Calculated properties

When KTlS2 (I4/mcm) is calculated with PET-OMAD-S (machine-learned potential), the mean atomic volume is 25.5 Å3/atom.

We ran r²SCAN on Sr2K2NiO2S2 (I4/mmm) and found that its mean atomic volume is 19.8 Å3/atom.

When Cd3Se2Te (C2) is calculated with PET-OMat-S+D3(BJ) (machine-learned potential), the mean atomic volume is 26.7 Å3/atom.

When SrYScTe4 (P2/m) is calculated with HSE, the mean atomic volume is 36.0 Å3/atom.

When V4N3 (I4/mmm) is calculated with optB88-vdW, the mean atomic volume is 9.6 Å3/atom.

We ran LDA on NaBaZr2O6 (P4/mmm) and found that its mean atomic volume is 14.1 Å3/atom.

When BaLaHf2O5 (P4/mmm) is calculated with PBEsol+U, the mean atomic volume is 14.7 Å3/atom.

We ran GGA-PBEsol on ordered In0.75Ga0.25P0.75Sb0.25 (R3m) and found that its mean atomic volume is 26.1 Å3/atom.